formula & space group & method & result & experimental value \\
\hline
chalcopyrite AgFeSe2 & I-42d & r2SCAN, averaged at 300 K & mean hole effective mass m_h* 0.81 m0 & - \\
FeGeO3 & P-1 & r2SCAN, averaged at 300 K & mean hole effective mass m_h* 2.86 m0 & - \\
HgZn3Se4 & I-42m & r2SCAN, averaged at 300 K & mean hole effective mass m_h* 0.63 m0 & - \\
chalcopyrite ZnSiP2 & I-42d & a calculation of effective masses (r2SCAN on HSE06+D3's structure, without spin-orbit coupling) & mean hole effective mass m_h* 0.46 m0; electron density-of-states effective mass 0.45 m0; lightest principal electron mass 0.27 m0; heaviest principal electron mass 1.06 m0; energy separation to the next conduction band at the CBM 0.64 eV; density of states effective mass of holes m_dh 0.48 m0 & hole mass = 0.4 m_e (300 K, Hall effect), electron mass = 0.11 m_e (300 K, Hall effect) \\
half-Heusler PtScSb & - & a calculation of effective masses (r2SCAN on HSE06+D3's structure, without spin-orbit coupling) & mean hole effective mass m_h* 0.37 m0; electron density-of-states effective mass 2.77 m0; r2SCAN conduction-band effective mass in the lightest direction 1.07 m0; heaviest principal electron mass 1.07 m0; energy separation to the next conduction band at the CBM 0.78 eV; density of states effective mass of holes m_dh 1.35 m0 & - \\
Cd2MgTeO6 & R3 & r2SCAN, averaged at 300 K & mean hole effective mass m_h* 2.51 m0 & - \\
Ga4GeSiS4 & R3m & r2SCAN+D4, averaged at 300 K & mean hole effective mass m_h* 0.40 m0 & - \\
thallium lead tantalum oxide (TlPb2Ta3O10) & Cmcm & r2SCAN, averaged at 300 K & mean hole effective mass m_h* 0.90 m0 & - \\
Zn2Ge2AsP3 & Fmm2 & r2SCAN+D4, averaged at 300 K & mean hole effective mass m_h* 0.25 m0 & - \\
lithium molybdenum nitride (Li6MoN4) & P4_2/nmc & r2SCAN, averaged at 300 K & mean hole effective mass m_h* 1.70 m0 & - \\
sodium tin antimonide (NaSnSb) & P6_3mc & r2SCAN+rVV10, averaged at 300 K & mean hole effective mass m_h* 0.38 m0 & - \\
SbSeBr & Pnma & a calculation of effective masses (r2SCAN on HSE06+D3's structure, without spin-orbit coupling) & mean hole effective mass m_h* 0.69 m0; electron density-of-states effective mass 0.97 m0; r2SCAN conduction-band effective mass in the lightest direction 0.23 m0; heaviest principal electron mass 0.61 m0; energy separation to the next conduction band at the CBM 0.46 eV; density of states effective mass of holes m_dh 1.07 m0 & - \\
thallium yttrium telluride (TlYTe2) & R-3m & r2SCAN+rVV10, averaged at 300 K & mean hole effective mass m_h* 0.22 m0 & - \\
CrCl3 & P63/mcm & r2SCAN+rVV10, averaged at 300 K & mean hole effective mass m_h* 8.07 m0 & - \\
lithium beryllium phosphide (LiBeP) & P4/nmm & a calculation of effective masses (r2SCAN on HSE06's structure, without spin-orbit coupling) & mean hole effective mass m_h* 0.39 m0; electron density-of-states effective mass 0.43 m0; lightest principal electron mass 0.24 m0; heaviest principal electron mass 1.40 m0; energy separation to the next conduction band at the CBM 1.44 eV; density of states effective mass of holes m_dh 2.14 m0 & - \\
Ba2TaO3N & Immm & a calculation of effective masses (r2SCAN on HSE06's structure, without spin-orbit coupling) & mean hole effective mass m_h* 0.41 m0; electron density-of-states effective mass 1.09 m0; lightest principal electron mass 0.17 m0; energy separation to the next conduction band at the CBM 1.14 eV; density of states effective mass of holes m_dh 1.35 m0; lowest hole effective mass in any crystal direction 0.16 m0 & - \\
copper scandium telluride (CuScTe2) & P6_3mc & a calculation of effective masses (r2SCAN on HSE06's structure, without spin-orbit coupling) & mean hole effective mass m_h* 0.381 m0; electron density-of-states effective mass 3.339 m0; lightest principal electron mass 0.56 m0; heaviest principal electron mass 3.18 m0; energy separation to the next conduction band at the CBM 0.10 eV; density of states effective mass of holes m_dh 0.597 m0 & - \\
lead lanthanum sulfide (PbLa2S4) & I-42d & a calculation of effective masses (r2SCAN on HSE06's structure, without spin-orbit coupling) & mean hole effective mass m_h* 1.47 m0; electron density-of-states effective mass 1.07 m0; lightest principal electron mass 0.42 m0; heaviest principal electron mass 0.99 m0; energy separation to the next conduction band at the CBM 0.59 eV; density of states effective mass of holes m_dh 4.55 m0 & - \\
enargite-type Cu3PSe4 & - & r2SCAN, averaged at 300 K & mean hole effective mass m_h* 0.68 m0 & - \\
barium tin sulfide (BaSnS2) & P2_1/c & r2SCAN+rVV10, averaged at 300 K & mean hole effective mass m_h* 0.92 m0 & - \\
β-ZrNI & - & r2SCAN+D4, averaged at 300 K & mean hole effective mass m_h* 0.75 m0 & - \\
demicheleite-(Cl) (BiSCl) & - & r2SCAN+rVV10, averaged at 300 K & mean hole effective mass m_h* 0.94 m0 & - \\
Li3AcBi2 intermetallic & P-3m1 & r2SCAN+rVV10, averaged at 300 K & mean hole effective mass m_h* 0.31 m0 & - \\
CaB3C4N & Pmm2 & a calculation of effective masses (r2SCAN on HSE06's structure, without spin-orbit coupling) & mean hole effective mass m_h* 0.41 m0; electron density-of-states effective mass 1.22 m0; lightest principal electron mass 0.18 m0; heaviest principal electron mass 2.00 m0; energy separation to the next conduction band at the CBM 1.42 eV; density of states effective mass of holes m_dh 1.14 m0 & - \\
alpha-TiNBr & Pmmn & a calculation of effective masses (r2SCAN on HSE06+D3's structure, without spin-orbit coupling) & mean hole effective mass m_h* 0.39 m0; electron density-of-states effective mass 1.26 m0; lightest principal electron mass 0.22 m0; energy separation to the next conduction band at the CBM 1.41 eV; density of states effective mass of holes m_dh 1.14 m0; lowest hole effective mass in any crystal direction 0.21 m0 & - \\
double perovskite MgPb2TeO6 & Fm-3m & a calculation of effective masses (r2SCAN on HSE06's structure, without spin-orbit coupling) & mean hole effective mass m_h* 1.03 m0; electron density-of-states effective mass 0.51 m0; lightest principal electron mass 0.50 m0; heaviest principal electron mass 0.50 m0; energy separation to the next conduction band at the CBM 3.71 eV; density of states effective mass of holes m_dh 2.88 m0 & - \\
CuZn2InSe4 & I-4 & r2SCAN, averaged at 300 K & mean hole effective mass m_h* 0.89 m0 & - \\
Sr2Sn & Pnma & r2SCAN+rVV10, averaged at 300 K & mean hole effective mass m_h* 0.46 m0 & - \\
ordered Sn0.5Ge0.5I2 & Pm & a calculation of effective masses (r2SCAN on HSE06+D3's structure, without spin-orbit coupling) & mean hole effective mass m_h* 0.47 m0; electron density-of-states effective mass 1.13 m0; lightest principal electron mass 0.10 m0; heaviest principal electron mass 25.31 m0; energy separation to the next conduction band at the CBM 0.38 eV; density of states effective mass of holes m_dh 0.80 m0 & - \\
ThTe2I2 & C2/m & r2SCAN+rVV10, averaged at 300 K & mean hole effective mass m_h* 1.44 m0 & - \\
InTeI & P2_1/c & r2SCAN+rVV10, averaged at 300 K & mean hole effective mass m_h* 1.12 m0 & - \\
tin sulfide (SnS) & Ama2 & r2SCAN, averaged at 300 K & mean hole effective mass m_h* 0.14 m0 & SnS (orthorhombic, Pnma): hole mass = 0.95 m_e (density-of-states) \\